{"compound": "(110)-oriented MgPtPdGe surface", "space_group": "No. 216", "system": "d_slab = 4.4 Å", "method": "MS-B86bl", "remark": "doubtful: it includes the strain energy of another functional's geometry", "surface energy per unit area [J/m^2]": 0.8}
{"compound": "HfNb2WN4", "space_group": "P-6m2", "system": "(11-20) surface, 4.5 Å film", "method": "r2SCAN+SOC", "remark": "doubtful: it includes the strain energy of another functional's geometry", "surface energy per unit area [J/m^2]": 2.2}
{"compound": "(112̄0)-oriented Mg₂Zn₃SSe₄ surface", "space_group": "No. 160", "system": "d_slab = 8.0 Å", "method": "r²SCAN", "surface energy per unit area [J/m^2]": 0.4}
{"compound": "(100)-oriented ordered Hf₀.₈Ti₀.₂N surface", "space_group": "No. 87", "system": "d_slab = 14.1 Å", "method": "r²SCAN", "surface energy per unit area [J/m^2]": 2.1}
{"compound": "(010)-oriented Ga₂Si₂O₇ surface", "space_group": "No. 14", "system": "d_slab = 9.4 Å", "method": "r2SCAN+D3(BJ)", "surface energy per unit area [J/m^2]": 1.3}
{"compound": "(112̄0)-oriented MgScCu₂Ga₂ surface", "space_group": "No. 164", "system": "d_slab = 10.6 Å", "method": "r2SCAN+D3(BJ)", "surface energy per unit area [J/m^2]": 1.8}
{"compound": "(110)-oriented Ca₅Ag surface", "space_group": "No. 123", "system": "d_slab = 8.0 Å", "method": "HSE", "remark": "doubtful: it includes the strain energy of another functional's geometry", "surface energy per unit area [J/m^2]": 0.5}
{"compound": "(100)-oriented MnFe₇ surface", "space_group": "No. 139", "system": "d_slab = 3.9 Å", "method": "PBEsol+SOC", "remark": "doubtful", "surface energy per unit area [J/m^2]": 3.0}